First-principles data

crystal; space group; system; method; result
rhombohedral perovskite LaAlO₃; -; -; r2SCAN+D3(BJ); highest phonon frequency at q = 0 for the cell used in the calculation 779.2 cm⁻¹
Ba₂PoTe; P4/mmm; -; r²SCAN; "highest phonon frequency at q = 0 for the cell used in the calculation 94.12 cm⁻¹; alloy formation enthalpy from the Fm3̄m parent compounds BaPo and BaTe 3.871 meV atom⁻¹"
Co₂NiZnN; P4/mmm; -; PET-OMat-S (machine-learned potential); highest phonon frequency at q = 0 for the cell used in the calculation 684.0 cm⁻¹
CdSe; P3₂21; constrained to the HgSe lattice; LDA; highest phonon frequency at q = 0 for the cell used in the calculation 214.7 cm⁻¹